{"compound": "Ni7Au intermetallic", "space_group": "Fm-3m", "system": "on the lattice of CuNi7", "method": "revPBE", "net moment [μB/atom]": 0.49}
{"compound": "Pb7SiC8", "space_group": "P3m1", "method": "rev-vdW-DF2", "energy of formation [eV/atom]": 1.39}
{"compound": "NiCl2", "system": "sheet", "method": "HSE", "largest spin moment on one atom [μB]": 1.616}
{"compound": "AuO2 (gold dioxide)", "space_group": "Cmcm", "system": "-0.8% uniaxial strain along [100]", "method": "PBE+D3(BJ)", "density of states within about 0.2 eV of the Fermi level [states/eV per atom]": 0.772, "energy relative to the unstrained cell [meV/atom]": 0.834, "uniaxial stress, positive in tension [GPa]": -2.499}
{"compound": "cinnabar (mercuric sulfide)", "space_group": "P3221", "system": "-2% biaxial strain in the (0001) plane", "method": "PBE+D3(BJ)", "hole mass (harmonic mean over directions) [m_e]": 1.318, "energy relative to the unstrained cell [meV/atom]": 2.513, "mean in-plane stress, positive in tension [GPa]": -0.849}
{"compound": "TiSiO4 (titanium orthosilicate)", "space_group": "Imm2", "method": "GGA-PBEsol", "energy of formation [eV/atom]": -2.87}
{"compound": "TaNbMo2 intermetallic", "space_group": "Pmmm", "method": "LAK", "volume [Å³/atom]": 17.5}
{"compound": "Ni6GaAl intermetallic", "space_group": "P4/mmm", "system": "at 3 GPa", "method": "GGA-PBEsol", "volume [Å³/atom]": 10.8}